Computed values

crystal, symmetry, theory, compression modulus [GPa]
Zn5Ni2La, "Immm, no. 71", r2SCAN, 86
Mg2CuO3, "P21/c, no. 14", r²SCAN+U+rVV10, 168
MnCdSiO5, "C2/c, no. 15", r2SCAN, 150
L12 Pt3Er, -, r2SCAN, 197
Cs2UO4, Pbam, r²SCAN+rVV10, 52
Pd8KSe4Br8, "P-4m2, no. 115", r2SCAN, 19
Hf6BiCeSi8O32, "I-4, no. 82", r2SCAN, 231
Cu6KO8, "P42/nmc, no. 137", r2SCAN, 19
Cs4Ta2S11, Pca21, r²SCAN+rVV10, 19
BiLaO3, "R3c, no. 161", r2SCAN, 45
AlLiCs2As2, "Ibam, no. 72", r²SCAN+rVV10, 24
K3VS4, Pnma, r²SCAN+rVV10, 23
Y12Ga3O5, Ia-3d, r2SCAN, 75
In4PdRh3, "I4/mmm, no. 139", r²SCAN+rVV10, 170
In3SbSe3, "Pm, no. 6", r²SCAN+rVV10, 27
SnInAu2Sc2, "P-4m2, no. 115", r2SCAN, 96
Zr4C3S, "P63/mmc, no. 194", r2SCAN, 195
Sn2HfO4, "P21/c, no. 14", r²SCAN+rVV10, 64
Mg2GeSiN4, "Pc, no. 7", r²SCAN+rVV10, 176
Hf2BN, "R-3m, no. 166", r2SCAN, 232
BaLaPt50, R-3, r2SCAN, 227
ZnBaSi, "P63/mmc, no. 194", r2SCAN, 48
SrMgPd, Pnma, r2SCAN, 45
Rh16Th5CsGe10As4, "P4/mmm, no. 123", r2SCAN, 111